Calculated properties

CaPt5Si2 (#71); r²SCAN; enthalpy of formation: -0.89 eV/atom
BaCu8Mg2V6O26 (Pm); r2SCAN+U with independent particles and r2SCAN+U's gap, at long wavelengths; static birefringence Δn (IPA): 0.144; index of refraction n(λ → ∞) at the independent-particle level: 2.40
Sr2MgAl7 (#115); r²SCAN; net spin moment: 0.00 Bohr magnetons per atom
Hf3ZrN4 (#221); r2SCAN with the coupling to phonons; electronic specific heat coefficient γ calculated with r2SCAN: 10.94 mJ/(mol K²)
Mg2CdZn2Se5 (#44); r2SCAN+rVV10; density ρ: 4.57 g cm⁻³; ΔE vs. competing phases: 23 meV/atom; cohesive energy: 3.23 eV/atom
Pu2AlSi2 (#127); r²SCAN; density ρ: 9.29 g cm⁻³; ΔE vs. competing phases: 0 meV/atom; cohesive energy: 4.48 eV/atom; density of states at the Fermi energy: 0.72 per eV per atom
ZrS (#129); r2SCAN, from the optical spectrum; intraband plasma frequency: 5.85 eV
Ba5Nb3O13 (#176); GGA-PBEsol; max. atomic moment: 0.89 μ_B; saturation magnetic polarisation Js: 0.00 T; min(E_non-FM) − EFM: -4 meV per magnetic atom
PdAu2Pb2 (#166); r²SCAN; modulus of elasticity in shear: 12 GPa; modulus of elasticity in tension: 34 GPa
Mo3Al2C (P4132); r²SCAN; cell volume per atom: 13.4 A^3/atom
LiTaO2 (P63/mmc); r2SCAN+D4; cell volume per atom: 9.4 A^3/atom
ZrSeS (#164); HSE; calculated smallest direct band-gap energy Eg,dir: 1.40 eV